## free-standing HfO2 slab (parent phase: tetragonal P42/nmc, orientation: (001), cation layers: 6), indexed on a 3.6 × 3.6 × 5.2 Å cell, in-plane lattice relaxed, with areas as cut, bare
r2SCAN+rVV10 results
remark: not checked against measurements
energy of the parent bulk crystal relative to the bulk monoclinic (P21/c) phase: 127.8 meV per cation

## beta-Ga2O3, substitutional C impurity at the O site (C_O), on the O site with 3 Ga neighbours at a mean 1.91 Å, net spin 0 μB at charge +4 and 1 μB at charge +3, in a metastable form at charge +4
HSE06 hybrid DFT results
remark: it has rearranged away from the named sites; one charge is never the lowest (negative U); an unsure charge correction; from an extrapolated curve; such barriers missed their lab check, and real ones can be far lower
classical electron capture barrier at charge +4 from the configuration coordinate diagram: 0.07 eV

## AB-type thermal ALD of Rh on Rh(211) (A = CpRh(CO)2, B = H2), doses: 10 Pa for 2 s then 100 Pa for 10 s, with 5 s purges
a mean-field microkinetic model on optB88-vdW//rev-vdW-DF2 (worse than guessing on published processes) results
remark: this model missed its lab check; every site acts as a step edge in the model; the precursor already loosens a ligand as it lands; the model has no sink for the precursor's carbon, so any that stays limits growth; self-limited growth
net Rh loading per cycle at T = 300 °C: 3.5 atoms/nm²
net Rh loading per cycle at T = 400 °C: 3.6 atoms/nm²

## the reaction CH2CH* → C2H2* + H* on Al-terminated γ-TiAl(110)
optB88-vdW//rev-vdW-DF2 results
remark: the same calculation in rev-vdW-DF2 missed its lab check
activation barrier relative to the adsorbed reactant: 0.39 eV

## NH3* on the Si-terminated RhSi(011) surface (MnP structure type, axes b < a < c)
detailed balance with unit sticking on r2SCAN+rVV10//rev-vdW-DF2 results
remark: the same calculation in rev-vdW-DF2 missed its lab check on binding energies
log₁₀ of the desorption rate coefficient in s⁻¹ at 200 °C: 2.6
log₁₀ of the desorption rate coefficient in s⁻¹ at 300 °C: 4.8
log₁₀ of the desorption rate coefficient in s⁻¹ at 400 °C: 6.3

## Ge–Ge bond-breaking reaction of F⁻ with Ge(SiH3)2(OH)-GeH3, a cluster model for SiGe, in water, 3 further explicit waters, etchant at 1 mol/L, direct path with no adduct
r2SCAN-D4/SMD//B3LYP-D4 results
remark: this method missed its lab check; the change with temperature is unreliable; ωB97M-V's barriers for Ge and SiGe are far above those from measured etch rates
log10 of the Eyring rate constant per bond (s⁻¹) at 80 °C and 1 M etchant: -6.5

## Si0.5Ge0.5(100)-(2×1), with one Cl on each dimer atom, etch step Cl2(g) → 2 Cl (together on the site's own Si), with the surface's Ge-Si (the named bond) and Si-Cl parted (the first reaction of Cl2 near the Si-Ge back bond of (*Ge)(*Si)SiCl2; once the site has reacted with 1 Cl2), 1.22 nm² cell
HSE06-D3(BJ)//r2SCAN+rVV10 results
remark: r2SCAN+rVV10 missed its lab check on barriers; a higher saddle may lie on the way; another bond may react more easily; includes the strain of a crowded layer; one random arrangement of the alloy
activation energy Ea, referenced to the adsorbed state: 0.90 eV
transition-state energy vs. reactants at infinite separation: 0.68 eV
activation barrier in the reverse direction: 2.84 eV
highest overall barrier between any state and a later state on the energy profile: 0.90 eV

## electron-impact cracking of TiCl3I gas to TiCl2I⁺ + Cl + 2e⁻
r2SCAN-D4//ωB97X-D3(BJ) results
remark: not checked against measurements
0 K thermochemical threshold energy: 12.56 eV

## gas-phase ion-pair formation e⁻ + Sn(nBu)Cl3 → Sn(nBu)Cl2⁺ + Cl⁻ + e⁻
ωB97M-V//ωB97X-D3(BJ) results
remark: not checked against measurements
0 K thermochemical threshold energy: 7.48 eV

## BN (F-43m), As on N's site
HSE06 hybrid DFT results
nearest-neighbor As-B distance (charge state +2): 1.82 Å
off-centre displacement of the As atom at charge +2: 0.09 Å
nearest-neighbor As-B distance (charge state +1): 1.82 Å
off-centre displacement of the As atom at charge +1: 0.05 Å

## tetragonal PbTiO3 with Ba replacing Pb at the 180° domain wall on (100), with a and b clamped to SrTiO3, charge 0, defect at (0, 0, 0) of the non-polar parent's cell, one defect per 65 Å² of wall
r2SCAN+rVV10 results
d_min(Ba) at the lowest-energy domain-wall site: 2.77 Å
net atomic charge of Ba from Bader analysis, most stable site at the DW: 1.58 e
distance from Ba to its nearest bonded neighbour in the preferred domain: 2.74 Å
net Bader charge of Ba in the lower-energy domain: 1.58 e

## gas-phase reaction TiH(OiPr)3 → Ti(OiPr)2 + iPrOH
transition-state theory on ωB97M-V//PBE0-D3(BJ) results
remark: not checked against measurements; the saddle lies below the separated products; unsure, as CCSD(T) disagrees; the program warned about an electronic state; the products need a change of spin
lg(k∞/s⁻¹) at T = 200 °C: -12.5
lg(k∞/s⁻¹) at T = 300 °C: -8.0
lg(k∞/s⁻¹) at T = 400 °C: -4.8